Formula  Space group  Theory  Remark  Result
LaCoRuP2  I-4m2  r2SCAN  metallic, and in good metals electrons carry most of the heat  B/G 1.97; longitudinal sound velocity vL 5.60 km/s; transverse wave speed cT 3.08 km/s; average sound speed v_avg 3.43 km/s; Debye characteristic temperature 398 K; κph,min 0.99 W m⁻¹ K⁻¹
Sr-Pd-Ga compound Sr3Pd4Ga2  C2/m, no. 12  r2SCAN  -  ρλ figure of merit along the worst transport axis 46.0 ×10⁻¹⁶ Ω m²
cobalt zinc aluminum boride (Co5Zn2AlB2)  P4/mbm, no. 127  r2SCAN  -  unscreened plasma frequency 3.64 eV; RMS Fermi velocity 3.58 ×10⁵ m/s; bulk resistivity × electron mean free path 14.2 ×10⁻¹⁶ Ω m²; plasma frequency along the direction where it is lowest 2.72 eV; maximum Drude plasma frequency 5.00 eV; ρλ along the most favorable axis 7.64 ×10⁻¹⁶ Ω m²
trigonal PuGa3  -  r2SCAN  -  Fermi-level density of states g(EF) in the presence of SOC 0.63 per eV per atom
CsBiP2S6  P21  r²SCAN+rVV10  -  stiffness matrix element C44 11.1 GPa; stiffness matrix element C55 5.9 GPa; stiffness matrix element C66 6.7 GPa; stiffness matrix element C15 -2.1 GPa; stiffness matrix element C25 0.0 GPa; stiffness matrix element C35 5.6 GPa
Mg2Pt3Ge  R-3m  r2SCAN  metallic, and in good metals electrons carry most of the heat  B/G 2.42; longitudinal sound velocity vL 4.56 km/s; transverse wave speed cT 2.35 km/s; average sound speed v_avg 2.63 km/s; Debye characteristic temperature 307 K; κph,min 0.79 W m⁻¹ K⁻¹
C10H9ClCuN2O5  C2/m, no. 12  r²SCAN+rVV10  -  shortest H–O bond length 0.97 Å; shortest H–C bond length 1.08 Å; shortest N–C bond length 1.33 Å; shortest O–Cl bond length 1.45 Å; shortest Cu–O bond length 1.92 Å
Ni-Ir-Ga compound Ni3Ir3Ga2  Pmmm, no. 47  r2SCAN  -  ρλ figure of merit along the worst transport axis 42.4 ×10⁻¹⁶ Ω m²
LaCu2Zn  R3m  r2SCAN  -  unscreened Drude plasma energy 5.01 eV; minimum unscreened plasma energy over polarizations 3.72 eV; energy of the lowest-lying plasmon 11.62 eV; Q_LSP (−ε′/ε″) at 633 nm 0.82; solar absorptivity of the opaque material 34 %; fraction of daylight transmitted by a 10-nm-thick film 35 %
strontium phosphide (Sr8P5)  C2/m, no. 12  r²SCAN+rVV10  -  E_f -1.12 eV/atom
Sc-Pd-Cu compound Sc2PdCu2  P4/mbm, no. 127  r2SCAN  -  scandium electric field gradient (Vzz) -1.41 ×10²¹ V/m²; EFG asymmetry parameter η at the Sc site 0.94; absolute value of eQV_zz/h at the scandium nucleus 7.48 MHz; highest ν_NQR(Sc) 1.45 MHz; palladium electric field gradient (Vzz) 8.71 ×10²¹ V/m²; EFG asymmetry parameter η at the Pd site 0.00
Br2 Cl4 Hf1 Se4  P-1, no. 2  HSE06  -  calculated smallest valence-to-conduction band separation at the same k-point 2.00 eV; bandgap calculated with spin–orbit coupling (SOC) 1.93 eV; calculated direct gap Eg,dir with spin-orbit coupling included 1.99 eV